First-principles data

Compound	Symmetry	Case	Functional	Result
NbSe2	P63/mmc	sheet, 1 layer	LDA (VWN)	density of electronic states g(E) within roughly 0.2 eV on either side of the Fermi level 0.892 states/eV per atom
Fe2CoNi	P4/mmm	(110) surface, 4.0 Å film	PBE	density of electronic states g(E) within roughly 0.2 eV on either side of the Fermi level 0.684 states/eV per atom; degree of spin polarisation around E_F -56.49 %; maximum atom-resolved spin moment 2.904 μ_B